DFT results

Within PBEsol, the (101) orthorhombic PtCaGe surface (space group Pnma) is found to have a work function of 2.9 eV. Within r2SCAN, the (11-20) hexagonal Al3RuSc2 surface (space group P6_3/mmc) is found to have a work function of 3.9 eV. the (11-2) monoclinic NiSc2Ge surface (space group P2_1/m) (no spin) was studied in r2SCAN, where its work function equals 3.8 eV. the (401) monoclinic Ga2Pd2Mg7 surface (space group C2/m) was studied in r2SCAN, where its work function equals 3.9 eV. The (331) surface of Nb3W (space group Fm-3m) was studied in r2SCAN+rVV10, where its work function equals 4.3 eV. Within r2SCAN, the (10-10) hexagonal chromium arsenide surface (space group P6_3/mmc) is found to have a work function of 5.3 eV. the (30-31) hexagonal Ga3Y surface (space group P6_3/mmc) was studied in r2SCAN+rVV10, where its work function equals 4.3 eV. Within r2SCAN, the (100) orthorhombic CuPd2Zr surface (space group Pmmn) is found to have a work function of 4.2 eV. the (103) tetragonal W3Si4 surface (space group I4/mmm) was studied in r2SCAN, where its work function equals 5.0 eV. Within r2SCAN+rVV10, the (210) orthorhombic BiPtBa surface (space group Pnma) is found to have a work function of 3.0 eV. Within r2SCAN, the (112) surface of Li3Ba2MgSb4 (space group P-4m2) is found to have a work function of 3.5 eV. Within r2SCAN, the (010) orthorhombic Sn3AgLa3 surface (space group Cmcm) is found to have a work function of 2.9 eV. Within r2SCAN, the (110) surface of Ti6In2O (space group C2/m) is found to have a work function of 4.3 eV. the (211) B2 CoHf surface was studied in r2SCAN, where its work function equals 3.8 eV. Within r2SCAN, the (11-22) surface of Zr5Si3N (space group P63/mcm) is found to have a work function of 3.5 eV. the (113) tetragonal Bi2Ag2La surface (space group P4/nmm) was studied in r2SCAN+rVV10, where its work function equals 4.0 eV.